Simulation summary

BaLa₂Se₄ [I4̄2d] was studied in DFT-r2SCAN, where its bulk modulus B equals 53 GPa.
Within r²SCAN+U, V₂B₂O₅ [P1̄] is found to have a bulk modulus B of 129 GPa.
Ti₄CrAl₁₅ [I4/m] was studied in DFT-PBEsol, where its bulk modulus B equals 116 GPa.
HgZn₃Se₄ [I4̄2m] was studied in r²SCAN+rVV10, where its bulk modulus B equals 64 GPa.
Within DFT-r2SCAN, SrZnS2 [Pnma] is found to have a bulk modulus B of 56 GPa.
Nb2Mn3Sn [P63/mmc] was studied in DFT-PBEsol, where its bulk modulus B equals 193 GPa.
RuWO₄ [I4₁md] was studied in r²SCAN+U, where its bulk modulus B equals 263 GPa.
Within DFT-r2SCAN, SrCaScRuO₆ [P2₁] is found to have a bulk modulus B of 166 GPa.
Bi₃SbTe₆ [P2₁/m] was studied in r²SCAN+rVV10, where its bulk modulus B equals 26 GPa.
Th₂FeRuC₂H₂ [Pmmm] was studied in DFT-r2SCAN, where its bulk modulus B equals 163 GPa.
Cs2BiCu3F11 [Cm] was studied in r²SCAN+U, where its bulk modulus B equals 35 GPa.
Ca₂Fe₃RhAs₄ [P4₂/mcm] was studied in DFT-PBEsol, where its bulk modulus B equals 104 GPa.